Simulation summary

According to DFT (LDA), AlB2-type TaB2 (P6/mmm) has a density of states N(E) averaged over approximately EF ± 0.4 eV of 0.306 states/eV per atom.
According to DFT-r2SCAN, GaAl6P3As4 (C2/m) has a density of states N(E) averaged over approximately EF ± 0.4 eV of 0.339 states/eV per atom.